{"compound": "Y2Ag2Zn3", "space_group": "C2/m", "method": "r2SCAN", "hyperbolic bandwidth [eV]": 0.00, "average interband contribution to Im(ε) in the 800–2500 nm range": 51}
{"compound": "PtZn4", "space_group": "Im-3m", "method": "r2SCAN", "formation energy from the elements [eV/atom]": -0.3}
{"compound": "Li3FeAl2O6", "space_group": "C2/m", "method": "r2SCAN+U", "electric field gradient Vzz at Fe [×10²¹ V/m²]": 2.93, "(Vxx − Vyy)/Vzz at the Fe site": 0.11, "electric field gradient Vzz at Al [×10²¹ V/m²]": 0.42, "(Vxx − Vyy)/Vzz at the Al site": 0.14, "magnitude of e²qQ/h at the Al site [MHz]": 1.47, "position of the highest-frequency peak in the aluminum NQR spectrum [MHz]": 0.440}
{"compound": "Mn3SbO8", "space_group": "P63mc", "system": "121Sb Mössbauer parameters", "method": "r2SCAN", "chemical isomer shift of antimony with respect to InSb [mm/s]": 7.20, "Sb quadrupole coupling constant [mm/s]": 2.16, "electric field gradient Vzz at Sb [×10²¹ V/m²]": -4.94, "(Vxx − Vyy)/Vzz at the Sb site": 0.00}
{"compound": "AuPd6Ta", "space_group": "P4/mmm", "method": "r2SCAN", "average interband contribution to Im(ε) in the 800–2500 nm range": 22}
{"compound": "ZrSc3Cs3S8", "space_group": "R-3m", "method": "HSE06", "calculated bandgap energy [eV]": 2.3}
{"compound": "lead pyrovanadate", "space_group": "P21/c", "method": "HSE06", "calculated minimum direct band gap [eV]": 4.09, "calculated band gap with SOC [eV]": 3.97, "calculated minimum vertical band gap in the presence of SOC [eV]": 3.98}
{"compound": "Pd6LaB", "space_group": "R-3m", "method": "r2SCAN", "shortest Pd–B bond length [Å]": 2.06, "shortest La–Pd bond length [Å]": 3.12}